DFT results

(110) rutile TiO₂ surface (P4₂/mnm), 9.7 Å slab / r2SCAN meta-GGA / EA 6.0 eV; vs measured: TiO2 (rutile, P42/mnm): electron affinity 4 eV (single crystal, vacuum-reduced n-type, derived using Au work function 4.9 eV, Au Schottky barrier height)